r2SCAN+SOC predicts that a neutral W vacancy (site 3 of 3) in NbW3Mo2C3 (P3m1) (36-atom cell, from the pure elements) (remark: doubtful: it includes the strain energy of another functional's geometry) has a defect formation energy of 2.1 eV.
PBEsol gives a neutral interstitial O atom in triclinic Al11PdLa (P-1) (26-atom cell, μi = μi(pure element)) a defect formation energy of -4.0 eV.
r2SCAN gives a neutral Pt vacancy defect (site 1 of 4) in tetragonal AgPt9Fe2 (P4/mmm) (48-atom cell, μi = μi(pure element)) a defect formation energy of 1.1 eV.
GAM predicts that a neutral Se vacancy defect (next to 2 Ge and 1 Sn) in a sheet of Ge6SnSe8 (30-atom cell, μi = μi(pure element)) (remark: doubtful: it includes the strain energy of another functional's geometry) has a defect formation energy of 0.4 eV.
HSE06 predicts that a neutral interstitial N atom in rhombohedral Hf2GeSb (R3m) (28-atom cell, μi = μi(pure element)) (remark: doubtful: it includes the strain energy of another functional's geometry) has a defect formation energy of 0.0 eV.
HSE06 predicts that a neutral In-on-As antisite (next to 4 Ga) in In4Ga2P3As3 (P-4m2) (24-atom cell, from the pure elements) (remark: doubtful: it includes the strain energy of another functional's geometry) has a defect formation energy of 2.9 eV.
MACE-MPA-0 (machine-learned potential) gives a neutral interstitial C atom in triclinic SnInPt2Ba (P-1) (30-atom cell, μi = μi(pure element)) a defect formation energy of 2.2 eV.
r2SCAN+SOC predicts that a neutral interstitial H atom in tetragonal Ga4ZnIr (I4/mcm) (24-atom cell, μi = μi(pure element)) has a defect formation energy of 0.2 eV.
r2SCAN+SOC predicts that a neutral Sn vacancy defect in orthorhombic SnGa2Y5 (Fmmm) (32-atom cell, μi = μi(pure element)) (remark: doubtful: it includes the strain energy of another functional's geometry) has a defect formation energy of 4.0 eV.
PBEsol gives a neutral Cu vacancy defect in hexagonal Cu2Pt3Ba (P6/mmm) (36-atom cell, μi = μi(pure element)) a defect formation energy of 1.0 eV.
PBEsol predicts that a neutral Zr vacancy defect in tetragonal Ga2ZnZr (P4/mmm) (32-atom cell, μi = μi(pure element)) (remark: doubtful) has a defect formation energy of 2.6 eV.
SevenNet-l3i5 (machine-learned potential) gives a neutral O vacancy defect (site 2 of 3) in orthorhombic magnesium sulphate (Pmn2_1) (24-atom cell, μi = μi(pure element)) a defect formation energy of 2.6 eV.
HSE06 predicts that a neutral Bi vacancy defect in trigonal Bi2Ca3Sb (P-31m) (36-atom cell, μi = μi(pure element)) (remark: doubtful: it includes the strain energy of another functional's geometry) has a defect formation energy of 0.7 eV.
PBEsol predicts that a neutral Sb vacancy (next to 1 Ga and 3 In) in InGa3P2Sb2 (R3m) (32-atom cell, from the pure elements) (remark: doubtful) has a defect formation energy of 0.8 eV.
r2SCAN gives a neutral Br vacancy (23-fold site) in Sr7H12Br2 (P-6) (63-atom cell, from the pure elements) (remark: doubtful: a label or description may not fit the structure that was computed) a defect formation energy of 4.4 eV.
SevenNet-0 (machine-learned potential) predicts that a neutral Cd vacancy defect in tetragonal ordered Cd0.5Zn0.5O (I-42d) (32-atom cell, μi = μi(pure element)) has a defect formation energy of 4.2 eV.